DFT results

| compound | symmetry | case | functional | net Bader charge on Sr in the ground state [e] |
|---|---|---|---|---|
| monoclinic ZrO2 | P2_1/c | complex formed by Ta incorporated on the Zr sublattice and Sr incorporated on the Zr sublattice (Ta_Zr–Sr_Zr), charge -1, atom: Sr with 7 O at 2.29 to 2.47 Å, part of the defect | r²SCAN | 1.58 |